1. Mg3Cd2ZnTe6 (P-4m2, #115), Sb substituting for Te (site 2 of 3), 1 out of 24: r2SCAN meta-GGA (remark: doubtful) total spin magnetic moment of the cell 1 μ_B, maximum spin magnetic moment on a single atom 0.319 μ_B